| Crystal | Symmetry | Case | Theory | Remark | Result |
|---|---|---|---|---|---|
| Y2IrGe(10-1) surface | P2_1/m, monoclinic | - | r2SCAN | - | surface energy 1.0 J m-2 |
| AgMgInSe3 | Cm, monoclinic | - | r2SCAN+rVV10 | - | bulk modulus 52 GPa |
| In3GaSb4 | I-42m | (102) surface | r2SCAN | on (102), O next to In, H to Sb | kinetic barrier to dissociation of surface-bound H2O with the r2SCAN meta-GGA 1.21 eV; H2O dissociation barrier starting from the gas-phase molecule at the r2SCAN level 0.54 eV; r²SCAN co-adsorption energy of adjacent H2O fragments 0.18 eV; transition-state (TS) energy for H2O splitting at the r2SCAN level 0.536 eV |
| Ga6Si5 | R-3c | - | r2SCAN | - | total magnetic moment per atom 0.0 μ_B/atom |
| HgZn31O16Se16 | C2, monoclinic | - | r2SCANh | - | mean atomic volume 17 Å^3/atom |
| Mg4Zr | I4/mmm, tetragonal | - | r2SCAN | - | formation energy from the elements 0.0 eV per atom |
| Al2Si2O7 | C2/m | - | DD-r2SCANH | - | smallest vertical gap relative to the band gap Eg, both from DD-r2SCANH 0.00 eV |
| Fe2VSe3 | Cmcm, orthorhombic | - | r2SCAN | - | total magnetic moment per atom 0.0 μ_B/atom |
| GaRuO4 | P2/c, monoclinic | - | r2SCAN | - | total magnetic moment per atom 0.0 μ_B/atom |
| AgZn2AlO4 | I-42m, tetragonal | - | r2SCAN | - | density 5.65 g/cc; decomposition energy (negative if stable) 91 meV per atom; cohesive energy (E_coh) 4.41 eV per atom |
| NiCo3Sb3S5 | R3, rhombohedral | - | r2SCAN | - | maximum magnetic moment on an individual atom 0.79 μB; spontaneous magnetization 0.12 T; spin polarization ratio at the Fermi energy (absolute value) 100 %; FM stabilisation energy against the most favourable competing order 33 meV per magnetic atom |
| BaCaO2 | Pnma, orthorhombic | - | r2SCAN | - | elastic shear modulus 39 GPa; Young modulus 101 GPa |